Calculated properties

At the r²SCAN+rVV10 level, rhombohedral Au₃Bi₂CsK₂ (R3̄m, #166) shows a splitting of the top two valence bands of 0.22 eV.

At the r²SCAN+rVV10 level, Na2BaOTe (P4/mmm) shows a splitting of the top two valence bands of 0.52 eV.

According to r²SCAN+rVV10, monoclinic C₄H₁₄F₄N₂Si (P2₁/c, #14) has a splitting of the top two valence bands of 0.06 eV.

At the DFT-r2SCAN level, trigonal Al₂B₂Na₂O₇ (P3̄1c, #163) shows a splitting of the top two valence bands of 0.00 eV.